{"compound": "Ti(11-20) surface", "space_group": "R-3m", "system": "7.2 Å thin film", "method": "MS1", "N(E) within ~0.2 eV of EF [states/eV per atom]": 1.161}